Simulation summary

Within r2SCAN, Ni at the Σ9 (221)[1-10] symmetric tilt grain boundary in fcc Rh (substituting for Rh 1.7 Å from the boundary plane, one solute atom per 0.87 nm²) (remark: this method missed its lab check) is found to have a segregation energy from a substitutional site in bulk Rh (negative if bound) of 0.00 eV.